Simulation summary

4H-SiC (P63mc), vanadium (V, which isn't a vacancy) on Si's site next to interstitial H, 4H polytype, charge -1, spin 1/2, on the hexagonal site of Si, about Cs symmetry, nucleus: C with 3 Si at 1.85 to 1.88 Å and 1 V at 1.97 Å, 1.97 Å from the atom with the most spin | HSE06 (remark: a mean over unlike nuclei or directions) | smallest-magnitude principal value of the ¹³C hyperfine tensor -16.7 MHz | principal ¹³C hyperfine coupling constant of intermediate magnitude -17.8 MHz | largest-magnitude principal component of the carbon-13 HFC tensor -19.6 MHz | core-polarization correction to the ¹³C Fermi-contact hyperfine coupling 4.60 MHz